DFT results

At the DD-PBE0 on r2SCAN geometries level, an extra Au atom in hydrogenated amorphous silicon, with 10% H (Fermi level at mid-gap) (remark: not checked against measurements; a learned potential made the glass; no lower charge was tried) shows a most stable charge state of -1 e.
According to DFT-HSE06, Mg on Al's site in alpha-Al2O3 (R-3c) (in its lowest form at each charge) (remark: the supercell may bias an open shell's anisotropy; not checked against measurements) has a transition level above the valence band top at a hydrostatic volume change of -1.5% (+1/0) of 0.242 eV, a transition level above the valence band top at a hydrostatic volume change of +1.5% (+1/0) of 0.324 eV, a transition level above the valence band top at +2% biaxial strain in the (001) plane (+1/0) of 0.221 eV, a transition level above the valence band top at -1% strain under uniaxial stress along [100] in the most favourable orientation (+1/0) of 0.276 eV and a transition level above the valence band top at +1% strain under uniaxial stress along [100] in the most favourable orientation (+1/0) of 0.274 eV.
According to PBE0-D3(BJ), gaseous PdBr2 (remark: a ground state's spin is unsure) has a Pd-Br distance (centre to ligand) of 2.295 Å, an intrinsic atomic orbital charge on the central Pd of 0.49 e and a Bader charge on the central Pd of 0.45 e.
At the DFT-r2SCAN level, Na on Al's site in Al3Sc (Pm-3m) (rich limits set by the pure elements or spontaneous vacancies, ignoring other compounds) (remark: not checked against measurements) shows a solution energy (Al-rich, Na from bulk Na) of 1.74 eV and a solution energy (Sc-rich, Na from bulk Na) of 1.08 eV.
According to RPBE on r2SCAN geometries, migration of the silver interstitial in Ta$_4$N$_5$ (tantalum nitride) (I4/m, No. 87) (remark: not checked against measurements; a lower path may be missing) has a migration barrier (along [001]) of 3.82 eV, a upper bound on the migration barrier (in all three dimensions) of 4.33 eV and a solution energy at the highest saddle (against bulk Ag) of 8.44 eV.
According to ωB97X-D3(BJ), the MoOCl$_4$···N$_2$H$_4$ reactant complex on the gas-phase addition pathway to Mo(NH$_2$NH)(OH)Cl$_4$ (singlet) has an entropy at 298 K and 1 bar relative to the separated reactants of -152.6 J/(mol K) and a total Hirshfeld charge on the first reactant's atoms of -0.14 e.
At the r2SCAN+rVV10 level, an interstitial proton bonded to nitrogen at a (10$\bar{1}$0)-oriented 180° domain wall of wurtzite AlN (the zigzag inversion boundary IDB*, charge +1, one defect per 185 Å² of wall, wall moving held flat) (remark: not checked against measurements) shows a barrier for the same area of wall without the defect of 6.034 eV.
At the ωB97X-D3(BJ) level, the gas-phase reaction CH3CH2OH + SiH(OSiH3)3 → H2 + Si(OSiH3)3(OCH2CH3) (second reactant: a molecular model of a hydride; surface modeled: silica) shows an activation entropy at 298 K and 1 bar (from separated reactants, singlet path) of -189.2 J/(mol K) and a zero-point contribution to the activation enthalpy (from separated reactants, singlet path) of -4.5 kJ/mol.
According to r2SCAN with HSE06 band edges, a platinum interstitial defect (Pt$_{\mathrm{i}}$) in baddeleyite (ZrO$_2$) (remark: a lower state may be missing; spin-orbit coupling matters here, and is left out; less sure for a partly filled d or f shell; the host's gap may be too narrow) has a transition level above valence band (+2/0) of 3.27 eV and a transition level below conduction band (+2/0) of 1.93 eV.
At the DFT-PBEsol level, Pca2₁ ZrO$_2$ with In on 6.25% and Ta on 6.25% of the cation sites (stress-free, one quasi-random Zr28In2Ta2O64 cell, single domain, axis 1 the long one and 3 along the polarization as counted from fluorite) (remark: not checked against measurements) shows an elastic constant C44 of 80 GPa, an elastic constant C55 of 80 GPa and an elastic constant C66 of 116 GPa.
According to rev-vdW-DF2, Hf-substituted θ-CuAl$_2$(001) (Al-terminated, one Al → Hf, site depth 4.7 Å) has a height of Hf above the clean surface's top atoms of -4.69 Å, a displacement of Hf from the lattice site of 0.36 Å, a distance from Hf to the nearest Cu of 2.73 Å, a distance from Hf to the nearest Al of 2.83 Å, a Bader charge of Hf of 1.01 e and a largest displacement of a host atom of 0.47 Å.
At the RPBE ΔSCF on r2SCAN+rVV10 geometries level, an F atom (bonded to Si; one of 2 alike) of intact adsorbed SiF2 on clean (111) surface of iridium (coverage 0.98 per nm²) (remark: its lab check passed, but had no case like this) shows a core-level F 1s binding energy (from the Fermi level, calibrated to one measured line) of 684.96 eV.
According to r2SCAN+rVV10, Ir_6 cluster on the clean α-MoO$_3$(010) surface (unreacted with the surface) (remark: this method missed its lab check; the flat form isn't level) has an energy of the heaped or upright form less the flat-lying form of -0.09 eV.
According to r2SCAN+rVV10, F-covered Mo(110) at a coverage of 7.2 F atoms/nm², starting from the clean surface (0.84 nm² cell) (remark: from a provisional projection) has a mean ICOHP of the intact back bonds to Mo before the modification (surface Mo bonded to 1 F of the added atoms) of -2.27 eV and a mean ICOHP of the intact back bonds to Mo after the modification (surface Mo bonded to 1 F of the added atoms) of -2.21 eV.
According to DFT (LDA), polar orthorhombic (space group No. 29) ZrO$_2$ co-substituted with Al (3.12% of cation sites) and Gd (3.12% of cation sites) plus compensating O-site vacancies (1.56% of O sites) (stress-free, one quasi-random Zr30AlGdO63 cell, single domain, axis 1 the long one and 3 along the polarization as counted from fluorite) (remark: not checked against measurements) has a piezoelectric constant d33 of -3.7 pm/V, a piezoelectric constant d31 of -0.8 pm/V, a piezoelectric constant d32 of -2.8 pm/V, a piezoelectric constant d15 of -1.2 pm/V, a piezoelectric constant d24 of 11.8 pm/V and a piezoelectric constant d33,f of a clamped film (along c) of -4.97 pm/V.
According to one-shot HSE06 on r2SCAN+rVV10 orbitals and geometries, a slab model of the orthorhombic Pca21 Hf$_{0.5}$Zr$_{0.5}$O$_2$ (011) surface (free-standing, 8 cation layers) (polar axis c, Hf and Zr in alternate planes, with 1 × (O²⁻ added on the positive face and O²⁻ taken off on the negative face) per 37 Å² cell) (remark: not checked against measurements) has an energy of the crystal that it was cut from relative to the bulk monoclinic (P21/c) phase of 66.1 meV per cation.